crystal	symmetry	case	functional	remark	result
SiO2(10-10) (α-quartz) hydroxylated with 7.6 vicinal silanols per nm²	-	C atom (in C5H16NSi, which has no bond to the surface; bonded to 3 H and Si; C-Si 1.86 Å) of reacted SiMe3(NMe2) (turned into C5H16NSi (with H from the slab, with no bond to the surface)), 0.76 nm⁻² coverage	HSE06 ΔSCF on r2SCAN+rVV10 geometries	not checked against measurements; other products may be lower	ΔEB(C 1s) relative to C bound to one Si and 3 H in gaseous (CH3)3SiN(CH3)2 1.36 eV
hydroxylated monoclinic HfO2(-111) surface (2.3 terminal OH/nm², 2.3 bridging OH/nm²)	-	surface O atom (bonded to H and Hf; 0.4 Å above the adsorbate-free surface's top heavy atom) beside intact adsorbed Ti(OMe)4, 0.76 nm⁻² coverage	r2SCAN+rVV10	a bond of the surface opens	internuclear distance of the oxygen-hydrogen bond 0.96 Å; internuclear distance of the oxygen-hafnium bond 2.03 Å
HCl* → Cl* + H* on D0₂₃-ZrAl3(110), Al termination	-	-	rev-vdW-DF2	-	length of the breaking Cl-H bond in the transition state 1.48 Å; abs(ν_imag) at the TS, rigid slab 291 cm-1; Q_ads^TS (Bader, net) -0.40 e; ΔE_ZPE‡ for the forward reaction -0.08 eV
In-Ga-Zn oxide (amorphous, 1:4:1 metal atomic ratio)	-	O atom (bonded to 2 Ga and 1 Zn; 2.70 Å from the defect) at an O vacancy holding one H (charge -1; as H on metal; the missing O was bonded to 2 Ga and 1 Zn; nearest metals Ga at 1.5 Å, Ga at 1.5 Å, Zn at 2.1 Å, Zn at 3.5 Å and Zn at 3.6 Å)	HSE06 on r2SCAN geometries	such values missed their lab check; a learned potential made the glass; metals trap two of the electrons, and in HSE06 such forms are almost never as stable as charge +1	¹⁷O C_Q 6.06 MHz
N_3≡Si configuration, Si substituting for the dangling-bond Ga, near the interface of Si3N4 on the polar Al0.25Ga0.75N faces	-	0.6 Å inside Al0.25Ga0.75N from interface 1, where its (0001) metal face meets Si3N4	r²SCAN	one site in one model; the defect moves or rebonds away from this site; the same calculation in HSE06 missed its lab check	thermodynamic charge transition level ε(+2/+1) referenced to the Al0.25Ga0.75N valence band maximum 1.63 eV
Cu (copper)	Fm-3m, No. 225	step edge parallel to [1-10] between (110) terraces, vicinal model: unreconstructed (7 7 -1), single-height steps, terrace width = 12.5 Å	LDA on rescaled PBEsol geometries	the same calculation in r2SCAN+rVV10 missed its lab check; not converged with the slab's thickness or the k-mesh	step energy per repeat unit along the edge 8 meV; step formation energy β per unit length 3.0 meV/Å
an N vacancy with added 2 H near the interface of Si2N2O on Si(001)	-	0.2 Å into the Si from interface 1	HISS	one site in one model; the defect moves or rebonds away from this site; the passivant doesn't stay bonded at the defect; not checked against measurements	binding energy of 2 H relative to free atoms (positive = bound), in charge state +1 before and after 5.20 eV; binding energy of 2 H atoms with respect to free atoms, positive for bound, Fermi level at the Si valence-band edge 5.20 eV; binding energy w.r.t. 2 gas-phase H atoms (positive when bound), mid-gap Fermi level of Si 5.20 eV
melt-quenched amorphous InGaZnO4 (quench rate 3 K/ps)	-	Zn atom (neighbours O at 2.02, 2.06, 2.07 and 2.12 Å; H at 1.72 Å; nearest metal Zn at 2.82 Å; 1.72 Å from the defect) at an O vacancy with one H 4.4 Å away (charge +1; as H on metal; the missing O was bonded to 2 Ga and 1 Zn; the metals nearest to the vacant site are Ga at 1.8 Å, Ga at 2.0 Å, Zn at 2.7 Å, Zn at 2.9 Å and Zn at 3.2 Å)	r²SCAN	not checked against measurements; a learned potential made the glass; without the cell's charged background, about 0.2 eV higher per unit of positive charge; with the core hole its sign may differ	initial-state zinc 1s core-electron binding energy minus its mean value in the film without defects 0.20 eV; initial-state chemical shift of the Zn 1s XPS binding energy from the same atom's defect-free value -0.18 eV
Al (aluminum)	Fm-3m, No. 225	Sn randomly substituted for Al, 5.8 defects per 100 lattice sites	GGA-PBEsol	-	shortest Sn–Sn distance 3.06 Å; shortest Sn–Al distance 2.84 Å; shortest Al–Al distance 2.73 Å
hydroxylated (0001) surface of hexagonal La2O3 with 10.0 OH groups per nm²	-	C atom (in CH3Al; bonded to 3 H and Al) of the adsorbed product of the step O-H* + O-AlMe2* → (O)2AlMe* + CH4 (earlier: AlMe3 monomer binds at O-H and loses Me as CH4), 0.83 nm⁻² coverage	HSE06 ΔSCF on r2SCAN+rVV10 geometries	not checked against measurements; one of several forms of this termination; the surface is metastable, as it has a lower form; the product may have lower forms; a little less sure, as it converged slowly	C 1s binding energy shift relative to C bonded to 3 H and Al in gas-phase trimethylaluminum -2.16 eV
CuCl (110) surface	-	reaction Cu(CO)* + CO(g) → Cu(CO)2* at a top Cu atom (originally bonded to 3 Cl), surface unit cell of 1.60 nm²	ωB97M-V//r2SCAN+rVV10	not checked against measurements; a state may be metastable; the whole slab distorted, so it may not be the real surface	reaction energy of ligand uptake 0.17 eV
reaction Rh(CH3C(O)CHC(CH2)O)(acac)2* → Rh(acac)2* + CH3C(O)CHC(CH2)O* on Rh(111) precovered with 23.5 B per nm²	-	1.57 nm² cell, acac: acetylacetonate	optB88-vdW//rev-vdW-DF2	this method puts whole depositions too far uphill; the surface itself rearranges; the layer rearranges into a lower form than its reference; the layer rearranges into a higher form than its reference, and a lower one may exist; the layer has a lower arrangement that the search missed; the search may have missed a lower arrangement of the layer	energy of reaction with all species adsorbed separately -2.83 eV
fluorinated alpha-Al2O3(0001), 10.2 F/nm²	-	reaction Al* + 3 F* + 3 Hdmae(g) → Al vacancy + Al(dmae)3(g) + 3 HF(g) (dmae = 2-dimethylaminoethoxide) at a top Al atom (originally bonded to 3 F and 3 O), restructured surface, 1.37 nm² supercell	rev-vdW-DF2//r2SCAN+rVV10	r2SCAN+rVV10 missed its lab check on which materials etch; the surface has many rebuilt forms, and lower ones may exist	total reaction energy per atom removed 3.99 eV
Zn-doped SiGe (F-43m, 7.3×10²⁰ cm⁻³, 3.12% of Si sites substituted)	-	neutral dopants arranged periodically in an ordered alloy, fixed undoped r2SCAN cell, without spin-orbit interaction	r²SCAN	not checked against measurements; the band is ill-defined at some k-points	unfolded-band spectral weight at kF 65 %; Zn-derived fraction of the band at the Fermi level EF 8.7 %; site-projected band weight at the Fermi surface (replaced atom, before doping) 1.2 %
HfO2:Er (Pca2₁, 6.25% cation-site substitution, 1.56% of O sites vacant for charge balance)	-	uniform cation-plane-crossing switching path through Pbcm (oxygen crosses), (111) film, ε_biax = -2%, one quasirandom Hf30Er2O63 cell	r2SCAN+rVV10	-	average anion displacement relative to the cations 0.675 Å; effective charge per anion over the polarization reversal path -2.03 e
amorphous In-Ga oxide (In:Ga = 1:5)	-	O atom (bonded to 1 In and 3 Ga; 2.77 Å from the defect) at an O vacancy with two H 3.9 and 4.1 Å away (charge 0; as two H on metals; the missing O was bonded to 3 Ga; the metals nearest to the vacant site are Ga at 2.1 Å, Ga at 2.1 Å, Ga at 2.8 Å, Ga at 2.9 Å and Ga at 2.9 Å)	r²SCAN	such values missed their lab check; a learned potential made the glass; includes a lasting rearrangement of the glass	¹⁷O C_Q 2.94 MHz; quadrupolar asymmetry parameter ηQ 0.38
hydroxylated MgO(111), with 13.1 bridging OH per nm²	-	reaction O-H* + ZnEt2 → O-ZnEt* + C2H6 (first ligand exchange), 0.91 nm² surface cell	r2SCAN+rVV10	charges from the smooth valence density	Bader charge on the reacting H atom in the transition state 0.48 e; Bader charge on the reacting Zn atom in the transition state 1.04 e; Bader charge on the reacting C atom in the transition state -0.28 e
C_i near SiO2/4H-SiC on the polar (0001) and (0001̄) faces (model 3)	-	1.9 Å into the 4H-SiC from interface 1, the Si face, (0001), of 4H-SiC against SiO2, bonded to 1 C + 2 Si at charge +2, bonded to 4 Si at charge -2, Fermi level at the VBM of 4H-SiC, against graphite	r²SCAN	one site in one model; the defect moves or rebonds away from this site; not checked against measurements	E_f (q = 0) 5.62 eV
In-Ga-Zn oxide (amorphous, 1:2:1 metal atomic ratio)	-	O atom (bonded to 3 In and 1 Ga; 2.59 Å from the defect) at an O vacancy with one H 3.9 Å away (charge -1; as H on metal; the missing O was bonded to 1 In, 2 Ga and 1 Zn; the metals nearest to the vacant site are Ga at 1.8 Å, In at 2.0 Å, In at 2.2 Å, Zn at 2.5 Å and In at 3.2 Å)	HSE06 on r2SCAN geometries	such values missed their lab check; a learned potential made the glass; the structure isn't a minimum in HSE06; metals trap two of the electrons, and in HSE06 such forms are almost never as stable as charge +1	¹⁷O C_Q 1.61 MHz
monoclinic zirconia	-	complex of a C-for-O substitution and a Ti-for-Zr substitution, charge -1, spin 1/2, on the O site with 4 Zr at a mean 2.21 Å, about C1 symmetry, nucleus: Ti with 6 O at 1.91 to 2.42 Å and 1 C at 1.99 Å, part of the defect, 1.99 Å from the atom with the most spin	HSE06	transition-metal guests' couplings missed their lab check; this charge is never the stable one; the orbital term is left out, and may be large	A_dip(⁴⁷Ti) (A∥ = A_iso + 2A_dip) -0.56 MHz
Si(111) with every top Si atom bearing a single Cl	-	etch step (*Si)3SiCl + H2O(g) + H2O(g) → (*Si)3Si(OH) + HCl(g) + H2O(g) (H2O replacing Cl, with a second H2O as the proton's relay), surface unit cell of 1.15 nm²	ωB97M-V//r2SCAN+rVV10 with a CCSD(T) cluster correction	r2SCAN+rVV10 missed its lab check on barriers	transition state energy with respect to the separated reactants 0.64 eV; Ea,rev (from the adsorbed products) 1.09 eV
ligand-exchange intermediate for RhHCl2(g) + BH3(g) → RhH2Cl(g) + BH2Cl(g)	-	triplet, with both the old and the new bonds, off the path	r2SCAN-D4//ωB97X-D3(BJ)	not checked against measurements	ΔH(298 K) relative to separated reactants -141.3 kJ mol⁻¹
the reaction SiBrI2* → SiBrI* + I* on Sc/Si-terminated ScSi(010) (axes c < a < b)	-	-	harmonic transition-state theory on r2SCAN+rVV10//rev-vdW-DF2	the same calculation in rev-vdW-DF2 missed its lab check on barriers; further bonds break past the saddle	log10(k1/s⁻¹), forward step, T = 200 °C 11.9; log10(k1/s⁻¹), forward step, T = 300 °C 11.9; log10(k1/s⁻¹), forward step, T = 400 °C 12.0; log10(k_rev/s⁻¹) at 300 °C, per site at unit coverages 1.4
H-covered Ge(111) with one adatom bound to each topmost Ge	-	etch step (*Ge)3GeH + NF2(g) → (*Ge)3Ge• + NHF2(g) (NF2• taking H), 1.25 nm² supercell	rev-vdW-DF2//r2SCAN+rVV10	r2SCAN+rVV10 missed its lab check on barriers; semilocal DFT tends to lower or remove radicals' barriers	E_act (adsorbed reactants → TS) 0.10 eV; TS energy relative to isolated reactants 0.00 eV; reverse barrier height measured from the adsorbed product state 0.45 eV; overall activation energy (maximum energy rise from any state to any later state, desorption included) 0.20 eV
bare Ir(111) surface	-	band of the Si-Cl stretch of Cl bonded to Ir and Si (mixed with the bend of IrH bonded to 9 Ir and Si; symmetric Ir-Si stretch of SiH bonded to Cl and two Ir; the lower in wavenumber of 2 such; one mode per cell) at the reacting site before the step SiH2Cl* → SiH2* + Cl* (earlier: SiH2Cl2 dissociates at its bond to Cl), 1.0 nm² supercell	r2SCAN+rVV10	one H had left the Si atom beforehand, which the equation doesn't show	mean length of the bonds involved in the stretch 2.135 Å; Cartesian interatomic force constant along the bond 8.8 eV/Å²; relative contribution of the named vibration to the band 27 %
Re (rhenium)	P63/mmc, No. 194	tensile axis ∥ [2-1-10], all other σij = 0	r²SCAN	in r2SCAN the structure is unstable, or nearly so, even before it's strained; the structure may change to another form before the highest stress	lateral strain normal to both the tensile axis and [0001] at 15.6% elongation -6.4 %; lateral strain normal to both the tensile axis and [0001] at 16.2% elongation -6.7 %; lateral strain normal to both the tensile axis and [0001] at 17.5% elongation -7.5 %
aqueous conversion of [Bi(C2H8N2)(OH)(H2O)4]²⁺ (distorted pentagonal bipyramidal, singlet, ligand bound by 2 amine N) to [Bi(C2H8N2)(OH)(H2O)2]²⁺ (square pyramidal, singlet, ligand bound by 2 amine N)	-	balanced by liquid water; ligand, in any protonation state: ethylenediamine	ωB97M-V/SMD//B3LYP-D4 with no outer waters	not checked against measurements	standard free energy change ΔG° at 25 °C -14.6 kJ mol⁻¹
wurtzite-type ZnO(0001) capacitor with N-terminated VN(111) electrodes at zero bias	-	8 cation planes thick, rock-salt VN strained to fit the film, abrupt single-domain model, at the interface that the polarization points toward	r2SCAN+rVV10	not checked against measurements; an electrode reconstructed	distance between the film's outermost cation plane and the first electrode plane 1.93 Å; buckling of the first electrode layer 0.02 Å; Bader charge per unit area of the electrode half nearer the interface -3.63 e/nm²; average net Bader charge of the outermost O in the film -1.24 e; signed distance from the film's outermost cation plane to its outermost oxygen atom (outward positive) -0.64 Å
aqueous oxidation of the Si-Si bond of SiH(SiH3)(OH)-SiH3 (a silicon cluster model) by peracetic acid with HF	-	3 extra explicit H2O, preassociated etchant at 1 mol/L, multistep oxidation	LC-ωPBE-D3(BJ)/SMD//B3LYP-D4	this method missed its lab check	Gibbs energy of activation at 25 °C taken as the largest increase from the reactants or any preceding minimum 93.3 kJ mol⁻¹; log₁₀(k_TST/s⁻¹) per bond (25 °C, [preassociated etchant] = 1 M) -3.6
amorphous In-Ga oxide (In:Ga = 3:1)	-	O atom (of a hydroxyl; neighbours In at 2.14 Å (which has 6 O), In at 2.24 Å (6 O); H at 0.982 Å; 0.98 Å from the defect) at interstitial H (charge -1; as a hydroxyl; nearest metals In at 2.6 Å, In at 2.6 Å, In at 2.7 Å, In at 2.7 Å and In at 3.1 Å)	HSE06 ΔSCF on r2SCAN geometries	a learned potential made the glass; metals trap two of the electrons, and in HSE06 such forms are almost never as stable as charge +1; includes a lasting rearrangement of the glass; without the cell's charged background, about 0.2 eV higher per unit of positive charge	XPS chemical shift ΔEb of the O 1s level relative to its mean in the defect-free film 1.05 eV
second intermediate in the aqueous cleavage of the Si-B bond of SiF3-BH3⁻ (a cluster model of boron-doped silicon) by water	-	3 further explicit waters, in pure water, associative path; at this point: adduct	B3LYP-D4/C-PCM	-	internuclear distance of the scissile Si–B bond to the leaving group 2.190 Å; Si-O bond length (entering group) 1.667 Å; new bond–leaving group bond angle 128 deg
reaction HMe-amd* → Me-amd* + H* on Al-terminated NiAl(100)	-	HMe-amd: N,N'-dimethylacetamidine, Me-amd: N,N'-dimethylacetamidinate	RPBE//rev-vdW-DF2	not checked against measurements	energy of reaction with all species adsorbed separately -0.26 eV